Computed values

1. CH$_2$C(O)CHC(CH$_2$)O* → CH$_2$C(O)CHC(CH)O* + H* on Ru(0001) precovered with 3.9 CO/nm², 1.02 nm² cell: optB88-vdW//rev-vdW-DF2 (remark: the same calculation in rev-vdW-DF2 missed its lab check on clean surfaces' barriers) activation barrier from the adsorbed reactant 1.11 eV, reverse activation barrier from the separately adsorbed products 0.64 eV, energy of the transition state less that on the clean surface, both relative to the gas 0.26 eV
2. MoO$_2$Cl$_2$* → MoO$_2$Cl* + Cl* on Mo(110) precovered with 3.6 CH$_3$/nm², 1.12 nm² cell: r2SCAN+rVV10//rev-vdW-DF2 (remark: the same calculation in rev-vdW-DF2 missed its lab check on clean surfaces' barriers) activation barrier from the adsorbed reactant 0.28 eV, energy of the transition state relative to the gas-phase reactant -4.70 eV, energy of the transition state less that on the clean surface, both relative to the gas 0.34 eV